{"formula": "orthorhombic CsLiEu2O4", "sg": "Cmcm", "xc": "DFT (r2SCAN)", "V/N [A^3/atom]": 16.0}
{"formula": "rhombohedral Sr3PbNiO6", "sg": "R-3c", "xc": "hybrid DFT (HSE06)", "max. abs. magnetic moment per Ni atom (within atomic spheres) [μ_B]": 1.68}